{"formula": "Sr₄PBiO", "sg": "#107", "xc": "MACE-MPA-0+D3(BJ) (machine-learned potential)", "c44 [GPa]": 21.02, "VRH Poisson's ratio": 0.256, "longitudinal sound speed in the polycrystalline material [km s⁻¹]": 3.933, "vt (polycrystal) [km s⁻¹]": 2.251, "θD from elastic constants [K]": 243.1}
{"formula": "PtRu", "sg": "R-3m", "xc": "SevenNet-l3i5 (machine-learned potential)", "c44 [GPa]": 66.48, "VRH Poisson's ratio": 0.386, "longitudinal sound speed in the polycrystalline material [km s⁻¹]": 4.753, "vt (polycrystal) [km s⁻¹]": 2.046, "θD from elastic constants [K]": 280.3}
{"formula": "TlGaFe₆", "sg": "#123", "xc": "PET-OMat-S (machine-learned potential)", "c44 [GPa]": 94.81, "VRH Poisson's ratio": 0.299}
{"formula": "TiCrMo₂N₄", "sg": "#164", "xc": "MACE-MPA-0 (machine-learned potential)", "c44 [GPa]": 156.2, "VRH Poisson's ratio": 0.306, "longitudinal sound speed in the polycrystalline material [km s⁻¹]": 9.053, "vt (polycrystal) [km s⁻¹]": 4.782, "θD from elastic constants [K]": 748.1}
{"formula": "Al₃As₂Sb", "sg": "#157", "xc": "PET-OMat-S+D3(BJ) (machine-learned potential)", "c44 [GPa]": 28.77, "VRH Poisson's ratio": 0.275, "calculated Vickers hardness (empirical relation) [GPa]": 5.270, "longitudinal sound speed in the polycrystalline material [km s⁻¹]": 5.345, "vt (polycrystal) [km s⁻¹]": 2.977, "θD from elastic constants [K]": 338.5}
{"formula": "chalcopyrite InAuTe₂", "xc": "r2SCAN", "c44 [GPa]": 22.91, "VRH Poisson's ratio": 0.350, "longitudinal sound speed in the polycrystalline material [km s⁻¹]": 3.160, "vt (polycrystal) [km s⁻¹]": 1.516, "θD from elastic constants [K]": 157.7}
{"formula": "TaVNi12In2", "sg": "I4/mmm", "xc": "PET-OMat-S (machine-learned potential)", "c44 [GPa]": 99.58, "VRH Poisson's ratio": 0.305, "longitudinal sound speed in the polycrystalline material [km s⁻¹]": 5.412, "vt (polycrystal) [km s⁻¹]": 2.868, "θD from elastic constants [K]": 413.1}
{"formula": "Ni₂LuSi₃", "sg": "#139", "xc": "PET-OMat-S (machine-learned potential)", "c44 [GPa]": 87.59, "VRH Poisson's ratio": 0.264, "longitudinal sound speed in the polycrystalline material [km s⁻¹]": 5.759, "vt (polycrystal) [km s⁻¹]": 3.262, "θD from elastic constants [K]": 440.4}
{"formula": "CoWTaTi", "sg": "#216", "xc": "r2SCAN", "c44 [GPa]": 87.16, "VRH Poisson's ratio": 0.301, "longitudinal sound speed in the polycrystalline material [km s⁻¹]": 5.188, "vt (polycrystal) [km s⁻¹]": 2.768, "θD from elastic constants [K]": 373.8}
{"formula": "GaCo₇", "sg": "#139", "xc": "r2SCAN", "remark": "doubtful", "c44 [GPa]": 145.8, "VRH Poisson's ratio": 0.303, "longitudinal sound speed in the polycrystalline material [km s⁻¹]": 5.893, "vt (polycrystal) [km s⁻¹]": 3.131, "θD from elastic constants [K]": 465.3}
{"formula": "Al₃CrNi₂O₈", "sg": "#166", "xc": "PET-OMat-S (machine-learned potential)", "c44 [GPa]": 49.96, "VRH Poisson's ratio": 0.331, "longitudinal sound speed in the polycrystalline material [km s⁻¹]": 7.807, "vt (polycrystal) [km s⁻¹]": 3.922, "θD from elastic constants [K]": 607.7}
{"formula": "La2CoAlO6", "sg": "R-3", "xc": "MACE-MPA-0 (machine-learned potential)", "c44 [GPa]": 29.19, "VRH Poisson's ratio": 0.395, "longitudinal sound speed in the polycrystalline material [km s⁻¹]": 5.239, "vt (polycrystal) [km s⁻¹]": 2.184, "θD from elastic constants [K]": 324.8}